First-principles data

Formula	Space group	System	Functional	Remark	Result
IrO2	#136	He_i migration	DFT-r2SCAN	not checked against measurements	migration energy for three-dimensional diffusion excluding zero-point energy 1.60 eV; zero-point-corrected energy barrier to three-dimensional migration 1.63 eV
Ti substituting for In near the a-HfO2/a-In3GaZn2O8 interface	-	within a-In3GaZn2O8, 0.9 Å beyond interface 2, first shell of 6 O	HISS	one site in one model; shallow levels aren't counted	equilibrium charge state over the entire bandgap of amorphous In3GaZn2O8 1 e
monoclinic ZrO2	-	vacancy-chlorine pair (v_O–Cl_O), charge +2, spin 1/2, on the O site with 3 Zr at a mean 2.09 Å and the O site with 3 Zr at a mean 2.09 Å, about C1 symmetry, nucleus: O with 3 Zr at 2.10 to 2.14 Å, 4.71 Å from the atom with the most spin	DFT-HSE06	-	atomic p spin population ρp (PAW sphere) 0.014 electrons
normal Ga-O bond near the interface of a-SiO2 on beta-Ga2O3(-201)	-	0.0 Å into the β-Ga2O3 from interface 1, total charge 0, reaction: Ga-O + H2O → Ga-OH + H-O	HISS	one path at one site in one model; the bonds that change differ from those named; not checked against measurements	initial-state energy, EIS, with the lone neutral site and H2O in the gas phase as the energy zero -0.19 eV; transition-state energy, ETS, with the bare neutral site and H2O in the gas phase as the energy zero 0.02 eV; EFS relative to neutral site + H2O(g) -0.80 eV